HSE06 on r²SCAN geometries gives an O atom (bonded to 2 In and 1 Zn; 3.07 Å from the defect) at an O vacancy (charge 0; the missing O was bonded to 3 In and 1 Ga; nearest metals In at 1.7 Å, Ga at 1.8 Å, In at 2.4 Å, In at 2.6 Å and Zn at 3.3 Å) in low-density non-crystalline InGaZnO4 (mass density 5.53 g/cm³) (remark: such values missed their lab check; a learned potential made the glass) a quadrupole coupling C_Q of ¹⁷O of 4.71 MHz.